Simulation summary

We ran r2SCAN molecular dynamics on the recoil ejection of HfF from the surface of rearranged form of bare monoclinic HfO2(001), then modified (O replaced by 2 F: 0.9 per nm²) (kick along the outward normal to the group HfF as a whole with ligands that it shared with its neighbours, which has 5 Hf-O and 1 F-Hf bonds to the surface and whose Hf lies 1.20 Å below the highest atom, 1.06 nm² cell at 0 K, one trajectory after a recoil of 18.98 eV, the departing fragment being the kicked atoms with any ligands that hung on them, less any that have broken away) and found that its kinetic energy of the departing fragment along the normal (at 13.65 fs) is 16.69 eV, its kinetic energy of the departing fragment along the normal (at 24.95 fs) is 13.96 eV, its kinetic energy of the departing fragment along the normal (at 39.68 fs) is 11.11 eV, its kinetic energy of the departing fragment along the normal (at 55.91 fs) is 9.21 eV, its kinetic energy of the departing fragment along the normal (at 73.56 fs) is 6.91 eV and its kinetic energy of the departing fragment along the normal (at 95.94 fs) is 4.54 eV.